DFT results

r²SCAN gives P at the [001] Σ17 (410) symmetric tilt GB in fcc Cu (substituting for Cu, 3.79 solute atoms per nm²) a shortest P-Cu distance of 2.27 Å, a Bader charge of the P solute of -0.53 e and an expansion normal to the boundary, relative to the clean one of -0.03 Å.